| formula | symmetry | system | functional | remark | result |
|---|---|---|---|---|---|
| MgGa$_{2}$Al$_{2}$ | No. 139 | - | HSE06 | doubtful: it includes the strain energy of another functional's geometry | energy of formation -0.04 eV/atom |
| KNaGe$_{2}$As$_{2}$(11-20) surface | No. 156 | 5.7 Å film | TASK | - | calculated band gap 1.23 eV |